Simulation summary

Q: What does optB88-vdW//rev-vdW-DF2 give for the reaction Ru(C6H6)(chd)(g) → Ru(s) + 5/3 C6H6(g) + C2H4(g) (chd: 1,3-cyclohexadiene) (remark: this method missed its lab check, putting depositions too far uphill)?
A: The E_elec(products) − E_elec(reactants) is -0.95 eV, the ΔrG at 200 °C, pi = 1 bar for every gas is -2.31 eV, the ΔrG at 300 °C, pi = 1 bar for every gas is -2.57 eV and the ΔrG at 400 °C, pi = 1 bar for every gas is -2.83 eV.

Q: What does RPBE//rev-vdW-DF2 give for the reaction 3/2 NiSi2(s) + NiCl2(g) → 5/2 NiSi(s) + 1/2 SiCl4(g) (remark: this method missed its lab check, putting depositions too far uphill)?
A: The E_elec(products) − E_elec(reactants) is -3.24 eV, the ΔrG at 200 °C, pi = 1 bar for every gas is -2.69 eV, the ΔrG at 300 °C, pi = 1 bar for every gas is -2.58 eV and the ΔrG at 400 °C, pi = 1 bar for every gas is -2.47 eV.